[PET-OMat-S (machine-learned potential)] O3-type CrNaS2(11-20) surface in #166, film thickness 3.5 Å: surface energy = 0.47 J m⁻²